Calculated properties

compound  symmetry  case  theory  result
chalcopyrite AgAlS2  I-42d  -  r2SCAN  ΔEf -0.93 eV per atom
NbRh  P4/mmm  +1.6% biaxial strain in the (100) plane  r2SCAN  frequency of the lowest Γ-point optical mode (negative values denote imaginary frequencies) 144.8 cm^-1
PbMg₄SiO₈  No. 156  -  PBEsol  total (electronic + ionic) dielectric constant 14.4
TiY₂CaO₆  No. 146  -  PBEsol  total (electronic + ionic) dielectric constant 19.3
NaKCs₂OI₂  No. 71  +1.2% biaxial strain in the (001) plane  PET-OMat-S (machine-learned potential)  strain energy 1.199 meV per atom; average of the two in-plane principal stresses (tension taken as positive) 0.394 GPa
Sn₃ScLu₂O₆  No. 12  -  PBEsol  a-axis lattice constant 5.706 angstrom; b-axis lattice constant 9.874 angstrom; cell length c 6.995 angstrom; crystal density 7.418 g/cc; mean nearest-neighbor separation 2.181 angstrom; cell angle beta (conventional cell) 105.8 degrees
ordered Mg₀.₅Zn₀.₅S₀.₅Se₀.₅  No. 115  +3% biaxial strain in the (001) plane  HSE06+BSE  refractive index n at 589 nm with electron-hole interaction 2.515
Bi₂In₂Te₅  No. 164  -  r2SCAN+D3(BJ)  volume 32.5 Å^3/atom